DFT results

With r2SCAN meta-GGA, we obtain for SrCl4 [P-1, No. 2] a cell volume per atom of 29.2 Å^3/atom.

Calculations on HfTaTi2Se8 [C2/m] with rev-vdW-DF2 yield a cell volume per atom of 22.4 Å^3/atom.

With r²SCAN+SOC, we obtain for ordered LaSe0.8S0.2 [I4/mmm, No. 139] a cell volume per atom of 27.9 Å^3/atom.

With DFT (PBEsol), we obtain for SrCuGe [I41md, No. 109] a cell volume per atom of 22.2 Å^3/atom.

Calculations on Sc2PN [P4/mmm] with DFT-LDA yield a cell volume per atom of 14.4 Å^3/atom.

With DFT (PBEsol), we obtain for ordered Hf0.75Zr0.25SeH2 [R3m, No. 160] a cell volume per atom of 11.7 Å^3/atom.

Calculations on FePd2Ni6 [C2/m] with MACE-MPA-0 (machine-learned potential) yield a cell volume per atom of 12.1 Å^3/atom.

With DFT (PBEsol), we obtain for PdCuAg6 [Fmmm, No. 69] (remark: doubtful: it relaxed to a cell whose proportions differ from the given one's by over 8%) a cell volume per atom of 15.7 Å^3/atom.